Calculated properties

PBE run on BaO6Sb2 (P-31m, #162), (11-20)-oriented surface, 10.8 Å thick finished: mean NN distance = 2.053 angstrom, distance between the top and bottom atomic planes of the slab = 10.25 angstrom, shortest interatomic distance = 1.862 angstrom
PBE0 run on Sc2AsPO8 (I-4m2) finished: calculated bandgap energy = 7.1 eV
PBE run on hexagonal GaMn3, (0001)-oriented surface, 4.2 Å thick (remark: doubtful: the cells may be in different spin or electronic states, so their differences needn't come from the stated change) finished: specific surface energy = 1.9 J/m^2
PBE run on GeN8Si4Zr (I-4, #82), neutral vacancy on the N sublattice (next to 2 Si), 28-atom cell, μi = μi(pure element) finished: formation energy E_f = 3.0 eV
r2SCAN run on Al2Ru (I4/mmm, #139), neutral Al on the Ru site, Ru-rich limit, 27-atom supercell finished: formation energy E_f = 4.1 eV
PBE run on ordered W0.5Mo0.5N (P6_3/mmc, #194), substitutional Ti on the Mo site, sublattice concentration 1/8 finished: lattice parameter a = 2.863 angstrom, cell length c = 11.45 angstrom, mean dopant–neighbour distance over the 6 closest atoms = 2.216 angstrom, ΔV_atom/V_atom = -0.275 %
LDA run on ordered HgTe0.5Se0.5 (P-4m2, #115) finished: mean atomic volume = 31 Å3/atom
MACE-MPA-0 (machine-learned potential) run on α-AlNaO2 finished: mean atomic volume = 10 Å3/atom